[optB88-vdW] WAu (Pm-3m), (110) surface, 13.6 Å film: DOS near E_F (about ±0.2 eV) = 1.057 states/eV per atom
[DFT-r2SCAN] zirconium oxide, thin (110)-oriented layer, ca. 7 Å thick: calculated E_g = 4.1 eV